DFT results

Fe2AlSi (space group Pm-3m), (210) surface | DFT-r2SCAN | E_surf: 2.09 J/m2